An In atom (bonded to 5 O; 3.96 Å from the defect) at an O vacancy (charge +2; the missing O was bonded to 2 In and 1 Zn; nearest metals Zn at 1.9 Å, In at 1.9 Å, In at 2.3 Å, In at 3.1 Å and In at 3.2 Å) in amorphous phase of In-Ga-Zn-O with 4:1:1 cation stoichiometry was studied in LAK on r²SCAN geometries (remark: such values missed their lab check, which had only other elements; a learned potential made the glass; the sign means little, as η is near 1), where its ¹¹⁵In NMR quadrupolar coupling parameter C_Q equals -208 MHz.

An In atom (bonded to 5 O; 2.66 Å from the defect) at interstitial H (charge +1; as a hydroxyl; nearest metals Ga at 2.4 Å, In at 2.6 Å, In at 2.6 Å, In at 2.7 Å and In at 2.9 Å) in In-Ga-O in the amorphous phase (In:Ga at. ratio 1:1) was studied in DFT-r2SCAN (remark: such values missed their lab check, which had only other elements; a learned potential made the glass), where its ¹¹⁵In NMR quadrupolar coupling parameter C_Q equals -204 MHz and its EFG tensor asymmetry equals 0.68.